Task: estimate the PBE0-D3(BJ)//ωB97X-D3(BJ) result for the pre-reactive complex of the abstraction RuCl2(CO)3 + CH3 → RuCl(CO)3 + CH3Cl in the gas phase (total electron spin 1/2) (remark: not checked against measurements).
Answer: ΔH(298 K) relative to separated reactants -64.6 kJ mol⁻¹

Task: estimate the r²SCAN result for Pd_Al in InAl3As4 (space group P-43m) (atomically ordered alloy) (remark: the spin is unsure).
Answer: number of unpaired electrons (q = +1) 0.0, number of unpaired electrons (q = 0) 1, number of unpaired electrons (q = -2) 1 and m_loc(Pd), q = 0, PAW-sphere projection 0.28 Bohr magnetons

Q: What does r2SCAN+rVV10 give for the band of the antisymmetric C-H stretch of CH3 bonded to C (2 modes per cell) at the reacting site before the step O-Hf(NEtMe)(OH)2* + H2O → O-Hf(OH)3* + HNEtMe (earlier: Hf(NEtMe)4 binds at O-H and loses NEtMe as HNEtMe, then H2O replaces the grafted group's NEtMe with OH, releasing HNEtMe (twice)) on Q³ α-cristobalite SiO2(101) surface (4.9 SiOH nm⁻²) (1.6 nm² per periodic cell) (remark: not checked against measurements)?
A: The surface-normal component of the infrared intensity per cell is 29 km/mol.

Task: estimate the r2SCAN + harmonic transition-state theory result for a Si dangling bond (backed by three Si, a centre of the Pb family) near the interface of SiO2/Si0.75Ge0.25(110) strained to Si (0.9 Å into the Si0.75Ge0.25 from interface 1, total charge +1, reaction: Si-H → bare Si + H in a nearby bond) (remark: one path at one site in one model; only H's modes are counted; no tunnelling; the same calculation in HSE06 missed its lab check).
Answer: kinetic isotope effect on the reverse rate constant, k_H/k_D, at 125 °C 1.9 and kinetic isotope effect on the reverse rate constant, k_H/k_D, at 400 °C 1.6

Task: estimate the LAK on r2SCAN geometries result for an O atom (bonded to 2 In and 1 Ga; 3.04 Å from the defect) at an O vacancy (charge 0; the missing O was bonded to 3 In and 1 Ga; nearest metals In at 1.6 Å, In at 2.0 Å, Ga at 2.4 Å, In at 2.4 Å and In at 3.7 Å) in amorphous In-Ga oxide (In:Ga = 1:1) (remark: such values missed their lab check; a learned potential made the glass).
Answer: ¹⁷O QCC (C_Q) 4.85 MHz

Q: What does r²SCAN give for wurtzite AlN alloyed with Mg and Zr at 16.7% and 16.7% of the cation sites, respectively ((0001) epitaxial film, +2% biaxial strain, alloy modeled by one Al32Mg8Zr8N48 SQS, polarization reversal of 48 formula units along the lowest path found without constraints) (remark: not checked against measurements)?
A: The polarisation switching barrier is 51.2 meV per formula unit.

Task: estimate the r²SCAN result for a nearest-neighbor Sn_Ga–V_Ga pair in InGaZnO4 (space group P2/m) (cation-ordered structure, total magnetic moment 1 μB for q = -1 and 0 μB for q = -2) (remark: one charge is never the lowest (negative U)).
Answer: generalised configuration coordinate offset ΔQ between the -1 and -2 charge states 1.32 amu^½ Å and largest single-atom relaxation between charge states -1 and -2 0.10 Å

Q: What does rev-vdW-DF2 give for the band of the Co-C stretch of C bonded to Co, O and three Rh (mixed with the skeletal bend at Rh bonded to C, O and 9 Rh; the lower in wavenumber of 2 such; one mode per cell) at the reacting site after the step CoCp(CO)2 → Co(C5H5)(CO)* + CO* on bare (111)-oriented Rh (1.0 nm² per periodic cell) (remark: such values missed their lab check in r2SCAN+rVV10; the product may have lower forms)?
A: The harmonic frequency is 452 1/cm.

Q: What does r2SCAN with semicore states give for an O atom (bonded to 4 In at 2.14 to 2.33 Å) in amorphous In-Ga-Zn oxide (In:Ga:Zn = 3:2:1) (defect-free, quenched sample 7) (remark: such values missed their lab check; a learned potential made the glass)?
A: The ¹⁷O QCC (C_Q) is 2.13 MHz.

Task: estimate the DD-PBE0 on HSE06 geometries result for a nearest-neighbor Sc_Al–Zr_Al pair in AlN (charge state -1, S = 1, approximately Cs symmetry).
Answer: integrated spin density summed over all Al sites 0.29 electrons, integrated spin density summed over all N sites 0.42 electrons, integrated spin density summed over all Sc sites 0.45 electrons and integrated spin density summed over all Zr sites 0.84 electrons

Q: What does rev-vdW-DF2//r2SCAN+rVV10 give for the reaction Y* + 3 F* + 2 CH3OH(g) → Y vacancy + YF(OCH3)2(g) + 2 HF(g) at a top Y atom (originally bonded to 3 O and 3 F) on F-terminated bixbyite Y2O3(111) (3.1 F nm⁻²) (1.94 nm² slab cell) (remark: r2SCAN+rVV10 missed its lab check on which materials etch)?
A: The overall reaction energy per removed atom is 8.97 eV.

Q: What does DFT-LDA give for a bilayer of boron phosphide on MoSSe (Se-Mo-S from the bottom) in AbA Cb stacking (stacking listed bottom to top, anions in uppercase, layers strained to a common in-plane lattice constant) (remark: not checked against measurements)?
A: The VB edge position relative to E_vac on the upper side is -5.408 eV and the CBM vs. vacuum (top surface) is -4.549 eV.

Q: What does RPBE ΔSCF on r2SCAN+rVV10 geometries give for a Hf atom (bonded to 4 N, and to 2 Si of the surface) of intact adsorbed Hf(NEtMe)4 on clean C54-TiSi2(001) (adsorbed at a surface density of 0.64 × 10¹⁴ per cm²) (remark: its lab check passed, but had no case like this; the thin slab distorts; the surface is metastable, as it has a lower form; its calibration, in a metal, may not carry over; less sure for a transition metal in a compound)?
A: The Hf 4f7/2 core-level binding energy (CLBE, Fermi-level reference, aligned to one measured peak) is 15.53 eV.

Task: estimate the LAK on r2SCAN geometries result for rutile GeO2 (P42/mnm) with a 4.17% Ta fraction on the Ge sublattice (1.5×10²¹ cm⁻³) (neutral dopants arranged periodically, fixed undoped r2SCAN cell, without spin-orbit interaction) (remark: not checked against measurements).
Answer: centre energy of the second-lowest majority-spin Ta d band in the conduction band relative to E_v 5.16 eV, E_min − E_VBM of the second-lowest majority-spin Ta d level in the conduction band 4.77 eV, maximum energy of the second-lowest majority-spin Ta d level within the conduction band above the VBM 5.46 eV, occupation of the second-lowest resonant Ta d level in the conduction band, spin-majority channel 0.0 % and share on Ta of the second-lowest majority-spin Ta d level in the conduction band 63 %

Task: estimate the PBEsol on rescaled r2SCAN geometries result for one additional Cl atom incorporated in an amorphous Ru72B28 matrix (mean over sampled cells, zero-point vibrations neglected) (remark: not checked against measurements; one hop may have a higher saddle; leaves out a cell with no converged saddle; for H in metallic glasses such barriers are mostly above the measured ones; a learned potential made the glass).
Answer: energy barrier to permeation per permeating atom measured from gas-phase Cl2 4.22 eV

Task: estimate the TASK on r2SCAN geometries result for phosphorus-doped SnO2 (P42/mnm) with [P_Sn] = 5.7×10²⁰ cm⁻³ (2.08% of that sublattice) (neutral dopants arranged periodically, fixed undoped r2SCAN cell, without spin-orbit interaction) (remark: not checked against measurements).
Answer: dopant scattering strength for electrons 1.07 eV from the band edge at scattering vector 0.57 Å⁻¹, as rms matrix element times cell volume 38 eV Å³

Task: estimate the r2SCAN+rVV10 result for a vacuum-separated ZrO2 (010) slab containing 2 cation planes and constructed from the non-centrosymmetric orthorhombic structure (space group Pca2_1) (bulk P ∥ c, clean slab) (remark: not checked against measurements; it may have no barrier to the lower form; only metastable).
Answer: layer-resolved ECoN averaged over both slab faces, cation layer 1 from the surface 5.3

Task: estimate the PBE0-D3(BJ)/SMD//B3LYP-D4 result for the aqueous cleavage of the Si-Si bond of SiH(OH)2-SiH3 (a cluster model of silicon) by HF2⁻ with NH4⁺ (3 further explicit waters, etchant at 1 mol/L, its parts already together, associative path) (remark: this method missed its lab check).
Answer: Gibbs energy change ΔG for forming the prereaction complex from the separated reactants at 25 °C 10.1 kJ mol⁻¹, Gibbs free energy of the first transition state (Si-F bond formation) relative to the separated reactants at 25 °C 49.6 kJ mol⁻¹, free-energy difference at 25 °C (first intermediate, an adduct, minus separated reactants) 35.4 kJ mol⁻¹, free energy of the second transition state (Si–Si bond breaking) with respect to the isolated reactants at 25 °C 59.9 kJ mol⁻¹, Gibbs energy of the 2nd intermediate with respect to the infinitely separated reactants at 25 °C (bond ruptured, new group attached to the centre) 40.6 kJ mol⁻¹ and product-complex free energy at 25 °C, referenced to the free reactants -98.5 kJ mol⁻¹

Q: What does HSE06 (partly with r2SCAN force constants) + T-matrix and Boltzmann transport give for H_P in c-BP (charge state -1, 1 unpaired electron, off-center H, free-carrier scattering neglected, defect concentration 1×10²⁰ cm⁻³) (remark: the same calculation in r2SCAN missed its lab check on dopants that give free carriers; leaves out scattering by the defect's spin or reorientation; from a small supercell, whose images affect the defect strongly)?
A: The mean phonon-defect scattering rate τ⁻¹ at a frequency of 1.5 THz is 0.26 ns⁻¹, the mean phonon-defect scattering rate τ⁻¹ at a frequency of 2 THz is 0.82 ns⁻¹, the mean phonon-defect scattering rate τ⁻¹ at a frequency of 3 THz is 4.5 ns⁻¹, the mean phonon-defect scattering rate τ⁻¹ at a frequency of 4 THz is 17 ns⁻¹, the mean phonon-defect scattering rate τ⁻¹ at a frequency of 6 THz is 110 ns⁻¹ and the mean phonon-defect scattering rate τ⁻¹ at a frequency of 8 THz is 150 ns⁻¹.

Q: What does r2SCAN+rVV10 give for ZrO2:(Ba,Nb) in the polar Pca2₁ phase, on 6.25% and 12.5% of cation sites respectively (zero external stress, one Zr26Nb4Ba2O64 SQS supercell, one domain, index 1 for the long axis and 3 for the polar axis, pointing along P relative to fluorite)?
A: The electronic (clamped-ion) part of the piezoelectric coefficient e33 is 0.64 C/m2, the internal-relaxation part of the piezoelectric stress coefficient e33 is -2.23 C/m2 and the clamped-ion elastic constant C33 is 399 GPa.

Task: estimate the binary-encounter-Bethe (BEB) theory on G0W0 levels//ωB97X-D3(BJ) result for gaseous LaCl2(NCO) (name: dichloro(isocyanato)lanthanum) (remark: not checked against measurements).
Answer: k_iz (Maxwellian, T_e = 2 eV) 3.6e-16 m³/s, k_iz (Maxwellian, T_e = 3 eV) 3.4e-15 m³/s, k_iz (Maxwellian, T_e = 5 eV) 2.3e-14 m³/s and k_iz (Maxwellian, T_e = 10 eV) 1.2e-13 m³/s

Task: estimate the r²SCAN result for a Zn atom (bonded to 4 O; 2.47 Å from the defect) at an O vacancy (charge 0; the missing O was bonded to 1 Ga and 3 Zn; nearest metals Ga at 1.4 Å, Zn at 2.0 Å, Zn at 2.4 Å, Zn at 2.5 Å and Ga at 3.4 Å) in amorphous Ga-Zn oxide (Ga:Zn = 1:2) (remark: not checked against measurements; a learned potential made the glass; includes a lasting rearrangement of the glass; with the core hole its sign may differ).
Answer: initial-state zinc 1s core-electron binding energy minus its mean value in the film without defects -0.01 eV and Zn 1s binding energy shift in the initial-state approximation, relative to the same atom without the defect -0.44 eV

Task: estimate the r²SCAN result for interstitial H near the SiO2/4H-SiC interfaces on both polar faces (model 3) (2.3 Å into the 4H-SiC from interface 2, the C face, (000-1), of 4H-SiC against SiO2, bonded to 1 C at charge +1, bonded to 3 Si at charge -1, Fermi level at the VBM of 4H-SiC, against H2 molecules) (remark: one site in one model; not checked against measurements).
Answer: formation energy, charge state +1 0.43 eV and formation energy, charge state 0 2.71 eV

Q: What does PBEsol ΔSCF on r2SCAN+rVV10 geometries give for an F atom (bonded to Hf of the surface) of reacted SF4 (split into F3S (with no bond to the surface) and F (on Hf)) on fluorinated monoclinic HfO2(-111), with 18.3 F per nm² (coverage 0.76 per nm²) (remark: not checked against measurements; the surface is metastable, as it has a lower form; other products may be lower)?
A: The F 1s CLS relative to gas-phase SF4 (F bonded to S, averaged over 4 atoms) is -2.45 eV.

Q: What does r²SCAN give for GaSb (space group F-43m) (uniaxial tension along [100] superimposed on a constant hydrostatic tensile stress of 2 GPa, other stress components relaxed, stress and strain relative to the hydrostatic state) (remark: not checked against measurements)?
A: The ideal tensile strength (first maximum of the true stress) is 12.0 GPa and the engineering tensile strain at peak stress is 30 %.

Q: What does BEEF-vdW on rev-vdW-DF2 geometries give for an ordered monolayer of the amine C8H19N (R-NH2 → RNH2*, R = octyl) on Pd(111) (clean surface) (remark: not checked against measurements; r2SCAN+rVV10's magnetism here may be an artefact; a small difference, which magnifies errors)?
A: The reaction energy ΔE_r per molecule inserted into the monolayer (from 3.81 to 4.36 molecules/nm², negative if downhill) is -0.5 eV and the reaction energy ΔE_r per molecule inserted into the monolayer (from 4.36 to 5.09 molecules/nm², negative if downhill) is 0.0 eV.

Q: What does r2SCAN+rVV10 give for Ga_1 on Mo(110) (remark: this method missed its lab check on metal adatoms)?
A: The E_ads (vs. isolated atom, negative = bound) is -3.816 eV.

Q: What does ωB97M-V//ωB97X-D3(BJ) give for the gas-phase oxidative addition Cu(acac) + N2H4 → Cu(acac)(NH2)2 (acac: acetylacetonate) (remark: spin-contaminated)?
A: The Eckart tunneling correction factor for the highest transition state at 100 °C is 1.5, the Eckart tunneling correction factor for the highest transition state at 200 °C is 1.3, the Eckart tunneling correction factor for the highest transition state at 300 °C is 1.2 and the Eckart tunneling correction factor for the highest transition state at 400 °C is 1.1.

Q: What does HSE06-D3(BJ)//r2SCAN+rVV10 give for the reaction O-H* + Si(NMe2)4 → O-Si(NMe2)3* + HNMe2 (first ligand exchange) on hydroxylated α-Al2O3 (0001) with a bridging OH density of 15.3 nm⁻² (A_cell = 1.37 nm²)?
A: The position of the reacted slab's lowest empty electronic state relative to E_vac after release of any product gas is -0.71 eV.

Task: estimate the DD-r2SCAN result for a nearest-neighbor Ge_Si–H_i pair in beta-Si3N4 (N↑ − N↓ equivalent to 1 μB at q = 0 and 0 μB at q = -1) (remark: it has rearranged away from the named sites; one charge is never the lowest (negative U)).
Answer: (-/0) acceptor level above the valence band 2.99 eV and (-/0) acceptor level below the conduction band 3.96 eV

Q: What does r2SCAN+rVV10 give for the etch step *RuCl + *Cl → RuCl2(g) (the Ru is an adatom, and takes Cl from the terrace) on RuAl(110) at a terrace Cl density of 4.0 per nm² (1.00 nm² slab cell) (remark: its electronic state is in doubt; r2SCAN+rVV10's magnetism here may be an artefact)?
A: The transition-state Bader charge of the reacting Cl atom is -0.64 e.

Q: What does r²SCAN give for a Ga atom (neighbours O at 1.86, 1.95, 1.97 and 2.09 Å; H at 1.65 Å; nearest metal Ga at 2.95 Å; 1.65 Å from the defect) at an O vacancy holding one H (charge +1; as H on metal; the missing O was bonded to 3 Ga; nearest metals Ga at 1.9 Å, Ga at 2.1 Å, Ga at 2.1 Å, Ga at 3.0 Å and Ga at 3.2 Å) in amorphous Ga2O3 (remark: such values missed their lab check; a learned potential made the glass)?
A: The ⁷¹Ga quadrupole coupling constant (C_Q) is -15.4 MHz and the electric field gradient asymmetry parameter is 0.32.